[DFT-PBEsol] cubic spinel CuCr₂O₄: lattice constant a = 8.250 Å, density = 5.477 g/cc, average nearest-neighbor distance = 1.961 Å [measured: a = 8.35 Å (spinel); CuCr2O4 (tetragonal, I41/amd): density = 5.4 g/cm³ (298 K)]